{"compound": "Hf2ZrTa3N6", "space_group": "P3m1", "method": "DFT-LDA", "remark": "doubtful: it includes the strain energy of another functional's geometry", "E_f [eV atom⁻¹]": -1.80}
{"compound": "LaRhSi₃ (1 0 0) surface", "space_group": "I4mm", "system": "slab thickness = 4.2 Å", "method": "MACE-MPA-0 (machine-learned potential)", "surface energy [J/m2]": 1.09}
{"compound": "indium monobismuthide (InBi)", "system": "(100) thin film, thickness ~7 Å, As replacing the outermost Bi atoms", "method": "GGA-PBEsol", "remark": "doubtful", "N(E) within ~0.2 eV of E_F [states/eV per atom]": 0.285}
{"compound": "GeN₄Si₂", "space_group": "Pm", "system": "neutral missing germanium atom (site 2 of 2), 42 atoms per supercell, pure elements as reference", "method": "r²SCAN", "remark": "doubtful: it includes the strain energy of another functional's geometry", "defect formation enthalpy ΔH_f [eV]": 9.21}
{"compound": "MnZn", "space_group": "Pm-3m", "system": "(110) surface, 8.3 Å film", "method": "WC", "N(E) within ~0.2 eV of E_F [states/eV per atom]": 0.935, "spin polarization near the Fermi level [%]": -59.79, "max. atomic spin moment m_s [Bohr magnetons]": 3.210}
{"compound": "3C-aluminium nitride", "system": "scandium-for-aluminum substitution, 1/27 substitution", "method": "r²SCAN", "remark": "doubtful", "substitution energy [eV]": 0.34}
{"compound": "CdHgS₂", "space_group": "Cm", "system": "neutral missing sulfur atom (site 1 of 6), 36 atoms/cell", "method": "GGA-PBE", "calculated widest band gap in the vicinity of the Fermi level [eV]": 1.013, "calculated HOMO-LUMO gap [eV]": 1.013}
{"compound": "Pt2AuAg", "space_group": "C2/m", "system": "(010) surface, 4.2 Å film", "method": "DFT-LDA", "N(E) within ~0.2 eV of E_F [states/eV per atom]": 1.216}
{"compound": "GeSi5N8", "space_group": "Pm", "system": "O substituting for N (site 3 of 8), 1 in 16", "method": "GGA-PBEsol", "net spin magnetic moment per cell [Bohr magnetons]": 1, "max. atomic spin moment m_s [Bohr magnetons]": 0.116}
{"compound": "Al₂CoRu (1 1 0) surface", "space_group": "P4/mmm", "system": "slab thickness = 6.2 Å", "method": "GGA-PBEsol", "N(E) within ~0.2 eV of E_F [states/eV per atom]": 1.117}
{"compound": "GeSi₃TaTi", "space_group": "C2", "method": "GGA-PBE", "atomic volume [Å³ per atom]": 14.9}
{"compound": "HfSSe", "space_group": "Cm", "system": "two-dimensional (2D) nanosheet, 2-layer", "method": "r²SCAN", "E_vac − E_VBM [eV]": 6.01}